Simulation summary

Task: estimate the RPBE result for A15 V$_{3}$Ge (remark: doubtful: the average over energy may be far from the value at the Fermi level itself, and can even change the other way).
Answer: density of states within about 0.4 eV of the Fermi energy 1.120 states/eV per atom

Task: estimate the PBEsol result for a WC-type niobium nitride(11-20) slab (film 10.4 angstroms in thickness) (remark: doubtful: it includes the strain energy of another functional's geometry).
Answer: γ$_{surf}$ 3.19 J m⁻²

Q: What does PBE give for Ni4HfZrSi4 (space group Cmmm)?
A: The calculated electronic band gap is 0.00 eV.

Q: What does LDA give for an ultrathin sheet of monoclinic In$_{5}$GaSe$_{6}$ (space group Cm) (1L)?
A: The calculated electronic band gap is 1.47 eV.

Q: What does PBE+D3 give for a 3R-copper indium oxide(10-10) slab (film 3.8 angstroms in thickness)?
A: The WF is 5.34 eV.

Q: What does AM05 give for Al substituting for Sn (site 1 of 2) in CdZnSn2O6 (space group R3) (1 in 8)?
A: The cell spin magnetic moment is 1 Bohr magnetons and the highest spin moment of any atom is 0.100 Bohr magnetons.

Task: estimate the PBEsol result for InAl2Sb3 (space group P3m1).
Answer: calculated width of the largest electronic gap close to E$_{F}$ 0.659 eV and calculated energy of the lowest unoccupied state relative to the highest occupied state 0.659 eV

Measurements on ZrO2 (monoclinic, P21/c) find a mean surface energy of 1.9 J/m² (surface enthalpy, derived from calorimetric data).
Q: What does MACE-MPA-0 (machine-learned potential) give for an anatase-type zirconia(1 1 0) slab (film 8.5 angstroms in thickness)?
A: The γ$_{surf}$ is 1.31 J m⁻².

Task: estimate the r2SCAN result for orthorhombic TiWO$_{5}$ (space group Pmn2$_{1}$) (remark: doubtful: it includes the strain energy of another functional's geometry).
Answer: enthalpy of formation -2.64 eV atom⁻¹

Q: What does PBE+D3(BJ) give for trigonal Sn$_{2}$Pt$_{2}$S$_{2}$SbSe$_{5}$ (space group P3m1) (mid pair)?
A: The unit-cell parameter a is 7.692 Å, the c is 10.21 Å and the shortest Sb–Sb distance is 4.804 Å.

Task: estimate the RPBE result for the (11-20) surface of GaAlSb2 (space group R3m) (8.8 Å film) (remark: doubtful: it includes the strain energy of another functional's geometry).
Answer: γ$_{surf}$ 0.40 J m⁻²

Task: estimate the TPSS result for rhombohedral SnGe$_{4}$SeTe$_{4}$ (space group R3m).
Answer: calculated direct band gap 0.500 eV